Calculated properties

With DFT-PBEsol, we obtain for ZrIrPdAl (110) (space group F-43m) (4.5 Å thin film) a density of states within about 0.2 eV of the Fermi level of 0.770 states/eV per atom.
Calculations on Sc2IrPt (space group P4/mmm) with DFT-PBEsol (remark: doubtful) yield a density of states within about 0.2 eV of the Fermi level of 0.459 states/eV per atom.
Calculations on the (100) surface of SrPdZnGe2 (space group I-4m2) (4.3 Å film) with r²SCAN+SOC yield a density of states within about 0.2 eV of the Fermi level of 0.487 states/eV per atom.
Calculations on a (110) thin film of ZrTaRu (~11 Å thick, outermost Ru replaced by Fe) with HSE12s yield a density of states within about 0.2 eV of the Fermi level of 0.587 states/eV per atom.
Calculations on Sr2PtI (space group P21/m) with r²SCAN+SOC yield a density of states within about 0.2 eV of the Fermi level of 0.426 states/eV per atom.
With DFT-PBEsol, we obtain for WPtNi2 (100) (space group I-4m2) (7.3 Å thin film) a density of states within about 0.2 eV of the Fermi level of 0.794 states/eV per atom.
Calculations on RuPtNi2Al4 (110) (space group P4mm) (10.6 Å thin film) with DFT-HSE06 yield a density of states within about 0.2 eV of the Fermi level of 0.271 states/eV per atom.
Calculations on the (100) surface of Rh3Pt7 (space group C2/m) (20.6 Å film) with DFT-r2SCAN yield a density of states within about 0.2 eV of the Fermi level of 1.771 states/eV per atom.
With MS-B86bl, we obtain for a sheet of Cu2MoCl6 (space group R-3) (1 layer) a density of states within about 0.2 eV of the Fermi level of 0.540 states/eV per atom, a spin polarisation near the Fermi level of 99.82 % and a largest spin moment on one atom of 2.032 μB.
Calculations on SrMg2Rh (001) (space group Cmcm) (4.0 Å thin film) with r²SCAN+SOC yield a density of states within about 0.2 eV of the Fermi level of 0.459 states/eV per atom.
Calculations on KFeAs (space group P4/nmm) with DFT-PBEsol yield a density of states within about 0.2 eV of the Fermi level of 0.853 states/eV per atom, a spin polarisation near the Fermi level of -17.43 %, a largest spin moment on one atom of 0.171 μB, a shear modulus (Hill average) of 9.11 GPa, a Young's modulus (Hill average) of 22.84 GPa and an elastic constant C11 of 51.14 GPa.
Calculations on Zr6CuAs2 (10-10) (space group P-62m) (6.4 Å thin film) with r²SCAN+SOC yield a density of states within about 0.2 eV of the Fermi level of 1.385 states/eV per atom.